Calculated properties

Compound; Space group; Method; Result
Cr3TiTe6; P-31c; DFT-r2SCAN; cell volume per atom 26 Å³ per atom
LiYPtSn; F-43m; DFT-PBE; "mass density 8.89 g/cm3; energy of cohesion 4.54 eV atom⁻¹"
double perovskite Ba2YUO6; -; DFT-r2SCAN; E_f -3.5 eV atom⁻¹
LuAgIn; P-62m; DFT-r2SCAN; cell volume per atom 22 Å³ per atom
ordered K0.5Li1.5S; Pmn21; r2SCAN+rVV10; computed bandgap energy 3.9 eV
TlScCr2O8; P-3m1; DFT-r2SCAN; cell volume per atom 17 Å³ per atom
Li5Zn4Pb; C2; DFT-r2SCAN; "mass density 5.36 g/cm3; energy relative to competing phases 14 meV per atom; energy of cohesion 1.91 eV atom⁻¹; density of states at the Fermi level 0.25 per eV per atom"
AuRhO2; R-3m; r2SCAN+rVV10; net magnetic moment μ 0.0 μ_B/atom
Ruddlesden-Popper SrLa2Al2O7; -; PBE0; cell volume per atom 12 Å³ per atom
Hf2GeH4; I4/mcm; DFT-PBE; cell volume per atom 9 Å³ per atom
SrCoF4; I41/a; PBE0; E_g^PBE0 6.44 eV
Cr2F7; Imma; DFT-r2SCAN; cell volume per atom 13 Å³ per atom
SrSnN2; I-42d; a fit to the RPA's screening (on r2SCAN's bands); range-separation parameter 1.33 Å⁻¹
Pd3S4Cl2; C2/m; r2SCAN+rVV10, harmonic; "r2SCAN-calculated lowest optical vibrational frequency at Γ (minus sign for imaginary modes) 41 cm-1; highest Γ-point phonon frequency without LO-TO splitting (r2SCAN) 442 cm-1; lowest cell-doubling phonon frequency (r2SCAN, negative if imaginary) 13 cm-1; largest imaginary phonon frequency (r2SCAN, given as negative, 0 if none) 0 cm-1; maximum phonon energy ħω_max (r²SCAN) 446 cm-1; centre of gravity of the r²SCAN vibrational density of states 220 cm-1"
Na2PbI4; C2/m; DFT-r2SCAN; clamped-ion permittivity ε_∞ computed with the r2SCAN functional 4.27
MnF3; C2/m; DFT-HSE06; net magnetic moment μ 0.0 μ_B/atom